r²SCAN+D3(BJ) predicts that Hf2H4SeS3 (space group Cm) has an average nearest-neighbor distance around Se (CN = 4) of 2.780 Å and an average nearest-neighbor distance around S (CN = 4) of 2.680 Å.

r2SCAN gives SSe₂Zn₃ (space group Cmc2₁) an average nearest-neighbor distance around Se (CN = 4) of 2.452 Å.

r2SCAN gives BeCu₂GeSe₃Te (space group P1) an average nearest-neighbor distance around Se (CN = 4) of 2.377 Å.

r2SCAN gives Cd₃PbS₂Se₂ (space group C2) an average nearest-neighbor distance around Se (CN = 4) of 2.735 Å and an average nearest-neighbor distance around S (CN = 4) of 2.624 Å.

r2SCAN predicts that Zn5S3Se2 (space group C2) has an average nearest-neighbor distance around Se (CN = 4) of 2.443 Å.

HSE06 predicts that ordered AgAlSe₀.₅S₁.₅ (space group C2) has an average nearest-neighbor distance around Se (CN = 4) of 2.531 Å and an average nearest-neighbor distance around S (CN = 4) of 2.423 Å.

r2SCAN gives S₂SeY₂ (space group C2/c) an average nearest-neighbor distance around Se (CN = 4) of 2.863 Å and an average nearest-neighbor distance around S (CN = 4) of 2.736 Å.

HSE06 gives ordered AgAlSe₁.₅S₀.₅ (space group C2) an average nearest-neighbor distance around Se (CN = 4) of 2.537 Å and an average nearest-neighbor distance around S (CN = 4) of 2.423 Å.

PBEsol gives Zn5Se3STe (space group Cm) an average nearest-neighbor distance around Se (CN = 4) of 2.446 Å and an average nearest-neighbor distance around S (CN = 4) of 2.350 Å.

r2SCAN predicts that Cd2Hg2Se2STe (space group Pm) has an average nearest-neighbor distance around Se (CN = 4) of 2.679 Å and an average nearest-neighbor distance around S (CN = 4) of 2.591 Å.

r2SCAN gives ordered KNa₀.₅Li₀.₅Te₀.₂₅Se₀.₇₅ (space group Fmm2) an average nearest-neighbor distance around Se (CN = 4) of 2.813 Å.

r2SCAN gives LiGaSeS (space group I212121) an average nearest-neighbor distance around Se (CN = 4) of 2.466 Å.